Simulation summary

Si replacing Ga near the interface of SiO₂ on the polar GaN surfaces (3.3 Å into the GaN from interface 1, the Ga face, (0001), of GaN against SiO2, at a site bonded to 4 N, Fermi level at the VBM of GaN, against Si and α-Ga) was studied in HSE06 (remark: one site in one model; a hybrid's energy for a metal is a doubtful reference; not checked against measurements), where its formation energy (charge +1) equals -3.15 eV, its formation energy (charge 0) equals -0.20 eV and its formation energy (charge -1) equals 3.40 eV.

Within HSE06, oxygen vacancy (V_O) close to the interface between amorphous La₂O₃ and amorphous SiO₂ (0.8 Å into the amorphous La2O3 from interface 2, at a site bonded to 3 La + 1 Si, Fermi level at the VBM of amorphous La2O3, against O2 molecules) (remark: one site in one model; a nearby site is lower; a lower state of another sort isn't counted; a lower structure may be missing; not checked against measurements) is found to have a formation energy (charge +2) of 1.80 eV.

the H adatom on N(CH₃)₂-precovered, Si-terminated TaSi₂(101̄2) (3.9 N(CH₃)₂ per nm²) (1.53 nm² cell) was studied in optB88-vdW//rev-vdW-DF2 (remark: the same calculation in rev-vdW-DF2 missed its lab check on clean surfaces; the surface itself rearranges), where its formation energy (against H2(g)) equals -0.42 eV and its change in adsorption energy from the clean surface (positive if weaker) equals -0.09 eV.

cyclo[C(CH₂O)CHCHCHCH]* on Pt(111) was studied in optB88-vdW//rev-vdW-DF2 (remark: the same calculation in rev-vdW-DF2 missed its lab check), where its formation energy (against H2O(g), CH4(g) and H2(g)) equals 6.08 eV.